{"formula": "CaAg₂Ge₂", "sg": "I4/mmm", "case": "dilute Sb impurity", "xc": "DFT-r2SCAN", "remark": "it replaces Ge", "heat of solution ΔH_sol at the solubility limit [eV]": 0.53, "volume change ΔV [Å³ per solute atom]": 12.4}
{"formula": "L10 NiPt", "case": "dilute Sr impurity", "xc": "DFT-r2SCAN", "remark": "it replaces Ni", "heat of solution ΔH_sol at the solubility limit [eV]": 3.96, "volume change ΔV [Å³ per solute atom]": 17.9}
{"formula": "alpha-tungsten silicide", "case": "dilute Ba impurity", "xc": "DFT-r2SCAN", "remark": "it replaces Si", "heat of solution ΔH_sol at the solubility limit [eV]": 8.30, "volume change ΔV [Å³ per solute atom]": 20.8}
{"formula": "hexagonal iron monostannide", "case": "dilute Ga impurity", "xc": "DFT-r2SCAN", "remark": "it replaces Sn", "heat of solution ΔH_sol at the solubility limit [eV]": 0.24, "volume change ΔV [Å³ per solute atom]": -7.7}
{"formula": "rock-salt ScS", "sg": "Fm-3m", "case": "dilute Nb solute on Sc's site", "xc": "DFT-r2SCAN", "heat of solution ΔH_sol at the solubility limit [eV]": 1.81, "volume change ΔV [Å³ per solute atom]": -2.1}
{"formula": "D0a Cu₃Al", "case": "dilute V impurity", "xc": "DFT-r2SCAN", "remark": "it replaces Al", "heat of solution ΔH_sol at the solubility limit [eV]": 0.81, "volume change ΔV [Å³ per solute atom]": 0.8, "solute magnetic moment [μ_B]": 1.9}
{"formula": "alpha-CoSn₃", "case": "dilute Ni impurity", "xc": "DFT-r2SCAN", "remark": "it replaces Co", "heat of solution ΔH_sol at the solubility limit [eV]": 0.01, "volume change ΔV [Å³ per solute atom]": -1.9, "solute magnetic moment [μ_B]": 0.1}
{"formula": "eta-AuSn₄", "sg": "Ccce", "case": "dilute V impurity", "xc": "DFT-r2SCAN", "remark": "it replaces Au", "heat of solution ΔH_sol at the solubility limit [eV]": 0.52, "volume change ΔV [Å³ per solute atom]": -6.2, "solute magnetic moment [μ_B]": 2.2}
{"formula": "Mn3B4", "sg": "Immm", "case": "dilute Ir solute", "xc": "DFT-r2SCAN", "remark": "it replaces Mn", "heat of solution ΔH_sol at the solubility limit [eV]": 0.46, "volume change ΔV [Å³ per solute atom]": 5.1, "solute magnetic moment [μ_B]": 0.3}
{"formula": "hexagonal Mn₃Ge", "case": "dilute Bi impurity", "xc": "DFT-r2SCAN", "remark": "it replaces Ge", "heat of solution ΔH_sol at the solubility limit [eV]": 1.47, "volume change ΔV [Å³ per solute atom]": 19.5}
{"formula": "KSbO3-type La₃Ir₃O₁₁", "case": "dilute Mo impurity", "xc": "DFT-r2SCAN", "remark": "it replaces Ir", "heat of solution ΔH_sol at the solubility limit [eV]": 1.20, "volume change ΔV [Å³ per solute atom]": 1.3}
{"formula": "HfCoSi", "sg": "Pnma", "case": "dilute Cu impurity", "xc": "DFT-r2SCAN", "remark": "it replaces Co", "heat of solution ΔH_sol at the solubility limit [eV]": 0.15, "volume change ΔV [Å³ per solute atom]": 1.9}
{"formula": "B2 FeCo", "case": "dilute Cu impurity", "xc": "DFT-r2SCAN", "remark": "it replaces Fe", "heat of solution ΔH_sol at the solubility limit [eV]": 0.40, "volume change ΔV [Å³ per solute atom]": -1.5}
{"formula": "CoPd", "sg": "Cmcm", "case": "dilute Cu solute", "xc": "DFT-r2SCAN", "remark": "it replaces Co", "heat of solution ΔH_sol at the solubility limit [eV]": 0.24, "volume change ΔV [Å³ per solute atom]": 1.0}
{"formula": "Cr₃B₄", "sg": "Immm", "case": "dilute Sn impurity", "xc": "DFT-r2SCAN", "remark": "it replaces Cr", "heat of solution ΔH_sol at the solubility limit [eV]": 4.00, "volume change ΔV [Å³ per solute atom]": 10.5}
{"formula": "Y₃Cu₄Ge₄", "sg": "Immm", "case": "dilute Ga impurity", "xc": "DFT-r2SCAN", "remark": "it replaces Ge", "heat of solution ΔH_sol at the solubility limit [eV]": 0.10, "volume change ΔV [Å³ per solute atom]": 0.7}
{"formula": "ScV₂Al₂₀", "sg": "Fd3̄m", "case": "dilute Si impurity", "xc": "DFT-r2SCAN", "remark": "it replaces Al", "heat of solution ΔH_sol at the solubility limit [eV]": 0.50, "volume change ΔV [Å³ per solute atom]": -3.8}
{"formula": "V₃GeC", "sg": "Cmcm", "case": "dilute Sr impurity", "xc": "DFT-r2SCAN", "remark": "it replaces Ge", "heat of solution ΔH_sol at the solubility limit [eV]": 5.64, "volume change ΔV [Å³ per solute atom]": 14.9}
{"formula": "MnP-type NiSi", "sg": "Pnma", "case": "dilute Ba solute", "xc": "DFT-r2SCAN", "remark": "it replaces Si", "heat of solution ΔH_sol at the solubility limit [eV]": 5.49, "volume change ΔV [Å³ per solute atom]": 22.5}
{"formula": "δ-tungsten mononitride", "case": "dilute Au impurity", "xc": "DFT-r2SCAN", "remark": "it replaces W", "heat of solution ΔH_sol at the solubility limit [eV]": 1.95, "volume change ΔV [Å³ per solute atom]": 6.1}
{"formula": "Hf₃Ge₂", "sg": "P4/mbm", "case": "dilute Zn impurity", "xc": "DFT-r2SCAN", "remark": "it replaces Ge", "heat of solution ΔH_sol at the solubility limit [eV]": 0.41, "volume change ΔV [Å³ per solute atom]": 0.2}
{"formula": "Bi3Se4", "sg": "R-3m", "case": "dilute Al solute", "xc": "r2SCAN+rVV10", "remark": "it replaces Bi", "heat of solution ΔH_sol at the solubility limit [eV]": 0.81, "volume change ΔV [Å³ per solute atom]": -14.5}
{"formula": "AlB2-type tantalum diboride", "case": "dilute Mn impurity", "xc": "DFT-r2SCAN", "remark": "it replaces Ta", "heat of solution ΔH_sol at the solubility limit [eV]": -0.15, "volume change ΔV [Å³ per solute atom]": -1.3, "solute magnetic moment [μ_B]": 3.6}
{"formula": "C16 copper dialuminide", "case": "dilute Ru impurity", "xc": "DFT-r2SCAN", "remark": "it replaces Cu", "heat of solution ΔH_sol at the solubility limit [eV]": 1.26, "volume change ΔV [Å³ per solute atom]": 3.7, "strongest solute–vacancy binding energy among neighboring sites [eV]": -0.01}
{"formula": "Ti₃Te₄", "sg": "C2/m", "case": "dilute Mn impurity", "xc": "r2SCAN+rVV10", "remark": "it replaces Ti", "heat of solution ΔH_sol at the solubility limit [eV]": -0.02, "volume change ΔV [Å³ per solute atom]": 0.3, "solute magnetic moment [μ_B]": -4.2}
{"formula": "NiCu₇", "sg": "Fm3̄m", "case": "dilute Sn impurity", "xc": "DFT-r2SCAN", "remark": "it replaces Cu", "heat of solution ΔH_sol at the solubility limit [eV]": 0.77, "volume change ΔV [Å³ per solute atom]": 9.9}
{"formula": "CaGa₄", "sg": "C2/m", "case": "dilute Zr impurity", "xc": "DFT-r2SCAN", "remark": "it replaces Ga", "heat of solution ΔH_sol at the solubility limit [eV]": 1.80, "volume change ΔV [Å³ per solute atom]": 12.9}
{"formula": "Eu2Mn5Al12", "sg": "R-3m", "case": "dilute Si solute", "xc": "DFT-r2SCAN", "remark": "it replaces Mn", "heat of solution ΔH_sol at the solubility limit [eV]": 0.44, "volume change ΔV [Å³ per solute atom]": -2.7, "solute magnetic moment [μ_B]": -0.1}
{"formula": "L12 Ni₃Ge", "sg": "Pm3̄m", "case": "dilute P impurity", "xc": "DFT-r2SCAN", "remark": "it replaces Ge", "heat of solution ΔH_sol at the solubility limit [eV]": 0.75, "volume change ΔV [Å³ per solute atom]": -2.9}
{"formula": "WRu₃", "sg": "P6̄m2", "case": "dilute Cu impurity", "xc": "DFT-r2SCAN", "remark": "it replaces W", "heat of solution ΔH_sol at the solubility limit [eV]": -0.04, "volume change ΔV [Å³ per solute atom]": -4.3}
{"formula": "D023-ZrGa3", "sg": "I4/mmm", "case": "dilute Cu solute", "xc": "DFT-r2SCAN", "remark": "it replaces Ga", "heat of solution ΔH_sol at the solubility limit [eV]": -0.07, "volume change ΔV [Å³ per solute atom]": -3.8}
{"formula": "ScRh3Si7", "sg": "R-3c", "case": "dilute Co solute", "xc": "DFT-r2SCAN", "remark": "it replaces Rh", "heat of solution ΔH_sol at the solubility limit [eV]": 0.40, "volume change ΔV [Å³ per solute atom]": -6.5}